{"compound": "rutile germanium oxide", "space_group": "#136", "system": "Mo dopant on a Ge site (Mo_Ge), charge 0, spin 1, about D2h symmetry, nucleus: Mo with 6 O at 1.97 to 1.99 Å, part of the defect and with the most spin", "method": "HSE06", "remark": "not checked against measurements", "⁹⁵Mo nuclear quadrupole coupling constant [MHz]": 10.5, "electric field gradient asymmetry parameter": 0.57}